Computed values

* CaHfTiPt2 (I-4m2): rVV10 (remark: doubtful: it includes the strain energy of another functional's geometry) formation energy -0.79 eV atom⁻¹
* Bi1 Ga1 In2 S6 (Cm): r2SCAN+D3(BJ) formation energy -0.68 eV atom⁻¹
* Ga1 P1 S2 Se2 (P1), lattice parameters set to AlPS$_2$Se$_2$ values: DFT-LDA calculated energy gap 1.76 eV
* scheelite-type YVO$_4$ (I4$_1$/a), ε_[001] = -2%, uniaxial: DFT-LDA strain-induced change in total energy 2.647 meV per atom, uniaxial stress (tension positive) -3.798 GPa
* Hf3TiRh4As4 (P-43m): PET-OMat-S (machine-learned potential) formation energy -0.92 eV atom⁻¹
* Cd1 P1 Pt5 (P4/mmm): HSE06 hybrid DFT formation energy -0.51 eV atom⁻¹
* Mg2CdZn2O5 (I-4m2): DFT (PBEsol) (remark: doubtful) total (electronic + ionic) dielectric constant 8.6
* P2 Pb1 Zn1 (I$\bar{4}$2d), lattice parameters set to ZnSnP$_2$ values: WC (remark: doubtful: the gap is so narrow that the bands may be crossed or inverted) calculated energy gap 0.07 eV